Computed values

compound  space group  method  r2SCAN square-wire resistivity ρ (w = 8 nm, T = 300 K) [μΩ·cm]
monoclinic Ti₂GeSi₃  C2  DFT (r2SCAN)  23.7
half-Heusler AuLiSb  -  DFT (r2SCAN)  24.2